DFT results

r²SCAN+rVV10//rev-vdW-DF2 run on HCOO on the Ru(0001) surface at a cod precoverage of 1.3 molecules nm⁻², 1.59 nm² cell, cod: 1,5-cyclooctadiene (remark: the same calculation in rev-vdW-DF2 missed its lab check on clean surfaces; the clean surface's cell may differ in width) finished: change in adsorption energy from the clean surface (positive if weaker) = 0.01 eV